[optB88-vdW] Au5CuSn6 in R-3: D(E) averaged from about 0.4 eV below to about 0.4 eV above E_F = 0.364 states/eV per atom